Within r²SCAN+rVV10, a Sr₃SnO (111) [Pm3̄m]/MoTe₂ (0001) [P6₃/mmc] stack (remark: this method failed a lab check: work of separation) is found to have a separation work of 0.90 J/m².
BiScO3/SrHfO3 on LaScO3(001) was studied in a dielectric-dependent hybrid + SOC, where its valence band step from SrHfO₃ to BiScO₃ equals 1.178 eV, its calculated energy gap of BiScO₃ equals 3.465 eV and its calculated energy gap of SrHfO₃ equals 6.402 eV.
Within r²SCAN, Pt in place of Co at the interface of CoSi2(111) on Si(111), type B (1.95×10¹⁴ per cm²) (remark: an idealized interface; this method failed its lab check) is found to have an electron injection barrier at the contact of 0.42 eV and a SBH for holes of 0.36 eV.
Within r²SCAN+rVV10, P213 CoSi(100) on P-4m2 InGaP2(100) [zincblende (110)] (remark: this method failed a lab check: work of separation) is found to have a separation work of 1.59 J/m².
Within r²SCAN+rVV10, Zn (0001) bonded to baddeleyite-structured HfO₂ (1̄11) is found to have an interfacial distance of 2.25 angstrom.
InAs0.75P0.25/In0.8125Ga0.1875As on InAs0.5P0.5(001) was studied in HSE06 + SOC, where its conduction band step from InAs₀.₇₅P₀.₂₅ to In₀.₈₁₂₅Ga₀.₁₈₇₅As equals -0.079 eV, its valence band step from In₀.₈₁₂₅Ga₀.₁₈₇₅As to InAs₀.₇₅P₀.₂₅ equals -0.073 eV, its calculated energy gap of InAs₀.₇₅P₀.₂₅ equals 0.554 eV and its calculated energy gap of In₀.₈₁₂₅Ga₀.₁₈₇₅As equals 0.403 eV.
Ru (0001) bonded to polar orthorhombic hafnia-structured ZrO₂ (110) was studied in r²SCAN+rVV10, where its interfacial distance equals 1.87 angstrom.
Within r²SCAN, an a-SiO₂/largely crystalline HfO₂ stack with a dipole layer of 75% P/25% Nd oxide (remark: a learned potential made the glass) is found to have a gate threshold voltage shift of -0.706 V, a thickness increment Δt of 3.592 angstrom and an energy difference ΔE per cation relative to the parent oxide crystal of -0.820 eV.